With optB88-vdW//rev-vdW-DF2, we obtain for the reaction Co(CH2CHCH2)* → Co* + CH2CHCH2* on Si-terminated CoSi2(111) precovered with 16.1 Si per nm² (in-plane cell area 1.12 nm²) (remark: this method puts whole depositions too far uphill) a surface reaction energy ΔE, each adsorbate in its own cell of 0.34 eV. With DFT (r2SCAN), we obtain for an O atom (neighbours Ga at 1.84 Å (which has 4 O), In at 2.17 Å (6 O), In at 2.21 Å (4 O); 2.61 Å from the defect) at an O vacancy (charge +1; the missing O was bonded to 3 In and 1 Ga; nearest metals In at 2.0 Å, In at 2.1 Å, In at 2.4 Å, Ga at 2.4 Å and Ga at 2.9 Å) in a-InGaZnO4 (remark: not checked against measurements; a learned potential made the glass; this form is never the stable one in HSE06) a Fermi contact coupling A_iso of ¹⁷O of -54.8 MHz, a smallest-magnitude ¹⁷O A-tensor principal component of -45.0 MHz, a principal ¹⁷O HFCC (middle in magnitude) of -45.2 MHz and a ¹⁷O hyperfine principal value (largest in magnitude) of -74.2 MHz.